Simulation summary

Within DFT (PBEsol), Ti₂MoNi in P4/mmm, no. 123 (remark: without LO-TO splitting) is found to have a highest zone-center phonon frequency of 314 cm-1.
PbBeSnTe3 in Imm2 was studied in DFT (PBEsol) (remark: without LO-TO splitting), where its highest zone-center phonon frequency equals 265 cm-1.
Within DFT (PBEsol), Ga4Al in C2/m (remark: without LO-TO splitting) is found to have a highest zone-center phonon frequency of 210 cm-1.
Within DFT (PBEsol), Hf₃Cu₂ in I4/mmm, no. 139 (at p = 4 GPa) (remark: without LO-TO splitting) is found to have a highest zone-center phonon frequency of 197 cm-1.
CaZrN₂ in R3̄m, no. 166 (at p = 12 GPa) was studied in SevenNet-0 (machine-learned potential) (remark: without LO-TO splitting), where its highest zone-center phonon frequency equals 601 cm-1.
Within PET-OMAD-S (machine-learned potential), La₃Au₃SbAs₂H₃ in R3, no. 146 (remark: without LO-TO splitting) is found to have a highest zone-center phonon frequency of 1342 cm-1.
Within MACE-MPA-0 (machine-learned potential), Nb₂Ta in C2/m, no. 12 (remark: without LO-TO splitting) is found to have a highest zone-center phonon frequency of 180 cm-1.
Within hybrid DFT (HSE06), KNa2BiBr6 in R3 (+1.6% biaxial strain in the (0001) plane, other dimensions held) (remark: without LO-TO splitting) is found to have a highest zone-center phonon frequency of 159 cm-1.
chalcopyrite ZnGeSb₂ in I4̄2d, no. 122 was studied in DFT (PBEsol) (remark: without LO-TO splitting), where its highest zone-center phonon frequency equals 222 cm-1.
Within HISS, AgCu₅ in Cmmm, no. 65 (remark: without LO-TO splitting) is found to have a highest zone-center phonon frequency of 219 cm-1.
Cd2HfO4 in C2/m (+0.75% biaxial strain in the (001) plane) was studied in PET-MAD-S 1.6 (machine-learned potential) (remark: without LO-TO splitting), where its highest zone-center phonon frequency equals 685 cm-1.
CdCrF6 in R-3 (on the lattice of ZnCrF6) was studied in hybrid DFT (HSE06) (remark: without LO-TO splitting), where its highest zone-center phonon frequency equals 660 cm-1.
Within DFT (r2SCAN), Be4IrGa in F-43m (remark: without LO-TO splitting) is found to have a highest zone-center phonon frequency of 805 cm-1.
Within DFT (PBEsol), SrCaGe₂Se₄ in P2/m, no. 10 (remark: without LO-TO splitting) is found to have a highest zone-center phonon frequency of 206 cm-1.
Within DFT (PBEsol), γ-titanium aluminide (remark: without LO-TO splitting) is found to have a highest zone-center phonon frequency of 323 cm-1.
Ti₃S₅Se in P3m1, no. 156 was studied in r²SCAN+D3(BJ) (remark: without LO-TO splitting), where its highest zone-center phonon frequency equals 396 cm-1.
Within DFT (PBEsol), AuCd in Pnma, no. 62 (constrained to the AuGa lattice) (remark: without LO-TO splitting) is found to have a highest zone-center phonon frequency of 203 cm-1.
Within PET-OMAD-S (machine-learned potential), B5N4Sb in I-4 (remark: without LO-TO splitting) is found to have a highest zone-center phonon frequency of 998 cm-1.
Within DFT (PBEsol), Mg₅SeTe₄ in I4̄m2, no. 119 (-2% equibiaxial strain in (001)) (remark: without LO-TO splitting) is found to have a highest zone-center phonon frequency of 300 cm-1.
Within DFT (PBEsol), Cu₂MgIn₂Se₅ in Cm, no. 8 (remark: without LO-TO splitting) is found to have a highest zone-center phonon frequency of 300 cm-1.
Mg₃Y₆Al₂In in Immm, no. 71 (+1.5% shear, axes [010] and [001]) was studied in DFT (r2SCAN) (remark: without LO-TO splitting), where its highest zone-center phonon frequency equals 253 cm-1.
MnPtO4 in I41md was studied in DFT (r2SCAN) (remark: without LO-TO splitting), where its highest zone-center phonon frequency equals 806 cm-1.
Within DFT (r2SCAN), Rh₂In₂Sn in P3̄m1, no. 164 (+1.5% equibiaxial strain in (0001)) (remark: without LO-TO splitting) is found to have a highest zone-center phonon frequency of 199 cm-1.
germanium telluride in R3̄m, no. 166 was studied in r²SCAN+rVV10 (remark: without LO-TO splitting), where its highest zone-center phonon frequency equals 210 cm-1. When GeTe (rhombohedral, R3m) is measured, the highest zone-centre phonon is 123 cm⁻¹ (A1 mode, Raman).